Calculated properties

PBE0-D4//rev-vdW-DF2 run on gaseous GaC9H23N2 in the saturated vapor over solid Ga2(tBu)4(CH5N2)2 (CH5N2 has SMILES C[N-]N), molecular crystal, space group P21/c, 2 formula units per primitive cell, hypothetical packing copied from the Al analogue, an ordered model of a disordered crystal (remark: the same calculation in rev-vdW-DF2 missed its lab check on differences between like compounds; melting and decomposition are ignored; this method overstates metal-organics' vapor pressures, on average over tenfold) finished: molar fraction at a saturation vapour pressure of 1 Torr = 3.3e-05